Computed values

crystal  symmetry  functional  result
MgSnTe₂  P3m1  r2SCAN+rVV10  5s-projected electron count per Sn site in the occupied bands 1.9; occupied Sn 5s band centre relative to the VBM -5.80 eV; 5p-projected electron count per Sn site in the occupied bands 1.9; 5s-projected electron count per Te site in the occupied bands 1.8; occupied Te 5s band centre relative to the VBM -11.05 eV; 5p-projected electron count per Te site in the occupied bands 4.8
La₄BiSbN  Cmcm  r2SCAN+rVV10  2p-projected electron count per N site in the occupied bands 3.8; occupied N 2p band centre relative to E_F -3.24 eV
C₈H₁₁NO₃S₂  P-1  r2SCAN+rVV10  2p-projected electron count per N site in the occupied bands 2.8; occupied N 2p band centre relative to the VBM -7.18 eV; 3p-projected electron count per S site in the occupied bands 4.0; occupied S 3p band centre relative to the VBM -2.88 eV
C₁₃H₁₁BrO₂  P2₁  r2SCAN+rVV10  4p-projected electron count per Br site in the occupied bands 5.0; occupied Br 4p band centre relative to the VBM -2.73 eV
TiVGeC  P6₃mc  r²SCAN  3d-projected electron count per Ti site in the occupied bands 2.9; occupied Ti 3d band centre relative to E_F -2.80 eV; 3d-projected electron count per V site in the occupied bands 3.9; occupied V 3d band centre relative to E_F -2.62 eV; 4s-projected electron count per Ge site in the occupied bands 1.5; occupied Ge 4s band centre relative to E_F -8.96 eV
CaMo₆S₈  R-3  r²SCAN  4d-projected electron count per Mo site in the occupied bands 5.1; occupied Mo 4d band centre relative to E_F -2.62 eV; 3p-projected electron count per S site in the occupied bands 4.6; occupied S 3p band centre relative to E_F -3.73 eV
ScFeNiSi2  I-4m2  r²SCAN  3p-projected electron count per Si site in the occupied bands 3.2; occupied Si 3p band centre relative to E_F -3.79 eV
C₁₃H₁₄ClN₅  P-1  r2SCAN+rVV10  3p-projected electron count per Cl site in the occupied bands 5.1; occupied Cl 3p band centre relative to the VBM -4.08 eV
LaIr₆Ge₃Si  P-6m2  r²SCAN  5d-projected electron count per La site in the occupied bands 2.3; occupied La 5d band centre relative to E_F -3.42 eV; 4f-projected electron count per La site in the occupied bands 0.2; occupied La 4f band centre relative to E_F -2.15 eV; 5d-projected electron count per Ir site in the occupied bands 8.0; occupied Ir 5d band centre relative to E_F -3.29 eV
Pd₉In₂Sn  P4/mmm  r²SCAN  5s-projected electron count per Sn site in the occupied bands 1.4; occupied Sn 5s band centre relative to E_F -7.60 eV; 5p-projected electron count per Sn site in the occupied bands 2.3; occupied Sn 5p band centre relative to E_F -4.20 eV
Cs₃SbCl₇  P4/mbm  r2SCAN+rVV10  5p-projected electron count per Cs site in the occupied bands 6.0; occupied Cs 5p band centre relative to the VBM -7.32 eV; 5s-projected electron count per Sb site in the occupied bands 1.7; occupied Sb 5s band centre relative to the VBM -9.00 eV; 5p-projected electron count per Sb site in the occupied bands 2.1; 3p-projected electron count per Cl site in the occupied bands 5.5
SnICl  Pnma  r2SCAN+rVV10  5s-projected electron count per Sn site in the occupied bands 1.9; occupied Sn 5s band centre relative to the VBM -4.94 eV; 5p-projected electron count per Sn site in the occupied bands 1.5; 5p-projected electron count per I site in the occupied bands 5.2; occupied I 5p band centre relative to the VBM -1.48 eV; 3p-projected electron count per Cl site in the occupied bands 5.4
CsCeAgSe3  P21/m  r2SCAN+rVV10  5p-projected electron count per Cs site in the occupied bands 6.0; occupied Cs 5p band centre relative to the VBM -8.29 eV; 4d-projected electron count per Ag site in the occupied bands 9.8; occupied Ag 4d band centre relative to the VBM -3.77 eV; 5d-projected electron count per Ce site in the occupied bands 2.2; 4f-projected electron count per Ce site in the occupied bands 1.0
YVCo₂Sb₂  Pmn2₁  r²SCAN  5s-projected electron count per Sb site in the occupied bands 1.5; occupied Sb 5s band centre relative to the VBM -9.88 eV; 5p-projected electron count per Sb site in the occupied bands 3.7; occupied Sb 5p band centre relative to the VBM -3.33 eV
C₄H₅O₃F₃  C2  r2SCAN+rVV10  2p-projected electron count per C site in the occupied bands 2.2; occupied C 2p band centre relative to the VBM -5.01 eV; 1s-projected electron count per H site in the occupied bands 0.6; occupied H 1s band centre relative to the VBM -5.17 eV; 2p-projected electron count per O site in the occupied bands 4.7; occupied O 2p band centre relative to the VBM -3.36 eV
In₆GaBi₄  P-6m2  r2SCAN+rVV10  5s-projected electron count per In site in the occupied bands 1.4; occupied In 5s band centre relative to E_F -4.61 eV; 5p-projected electron count per In site in the occupied bands 1.7; 4s-projected electron count per Ga site in the occupied bands 1.4; occupied Ga 4s band centre relative to E_F -5.34 eV; 4p-projected electron count per Ga site in the occupied bands 1.7
Co₂GaGe  P4/mmm  r²SCAN  3d-projected electron count per Co site in the occupied bands 8.0; occupied Co 3d band centre relative to E_F -1.95 eV; 4s-projected electron count per Ga site in the occupied bands 1.1; occupied Ga 4s band centre relative to E_F -7.95 eV; 4p-projected electron count per Ga site in the occupied bands 2.3; occupied Ga 4p band centre relative to E_F -4.97 eV
TbCuPb  P6₃mc  r²SCAN  5d-projected electron count per Tb site in the occupied bands 2.2; occupied Tb 5d band centre relative to E_F -2.54 eV; 3d-projected electron count per Cu site in the occupied bands 9.7; occupied Cu 3d band centre relative to E_F -3.40 eV; 6s-projected electron count per Pb site in the occupied bands 1.5; occupied Pb 6s band centre relative to E_F -9.47 eV
Ba₂YV₂F₁₁  P3₂  r2SCAN+U  5p-projected electron count per Ba site in the occupied bands 5.9; occupied Ba 5p band centre relative to the VBM -12.96 eV; 4d-projected electron count per Y site in the occupied bands 1.0; occupied Y 4d band centre relative to the VBM -7.02 eV; 3d-projected electron count per V site in the occupied bands 3.4; occupied V 3d band centre relative to the VBM -0.99 eV
La₂Ti₃O₉  P-1  r²SCAN  5d-projected electron count per La site in the occupied bands 1.1; occupied La 5d band centre relative to the VBM -2.29 eV; 4f-projected electron count per La site in the occupied bands 0.2; occupied La 4f band centre relative to the VBM -1.30 eV; 3d-projected electron count per Ti site in the occupied bands 2.0; occupied Ti 3d band centre relative to the VBM -2.76 eV
NaSmP₄O₁₂  P2₁/c  r²SCAN  5d-projected electron count per Sm site in the occupied bands 1.1; occupied Sm 5d band centre relative to the VBM -3.40 eV; 3p-projected electron count per P site in the occupied bands 1.1; occupied P 3p band centre relative to the VBM -5.50 eV; 2p-projected electron count per O site in the occupied bands 5.0; occupied O 2p band centre relative to the VBM -2.63 eV
iron monoaluminide  R-3m  r²SCAN  3d-projected electron count per Fe site in the occupied bands 6.8; occupied Fe 3d band centre relative to E_F -2.72 eV; 3p-projected electron count per Al site in the occupied bands 2.4; occupied Al 3p band centre relative to E_F -4.02 eV
Sc₆SbTe₂  Pnma  r²SCAN  3d-projected electron count per Sc site in the occupied bands 2.0; occupied Sc 3d band centre relative to E_F -1.48 eV; 5s-projected electron count per Sb site in the occupied bands 1.5; occupied Sb 5s band centre relative to E_F -10.24 eV; 5p-projected electron count per Sb site in the occupied bands 4.0; occupied Sb 5p band centre relative to E_F -3.46 eV
CuPdSe  C2/m  r²SCAN  3d-projected electron count per Cu site in the occupied bands 9.7; occupied Cu 3d band centre relative to E_F -2.73 eV; 4d-projected electron count per Pd site in the occupied bands 9.3; occupied Pd 4d band centre relative to E_F -2.70 eV; 4p-projected electron count per Se site in the occupied bands 4.5; occupied Se 4p band centre relative to E_F -4.38 eV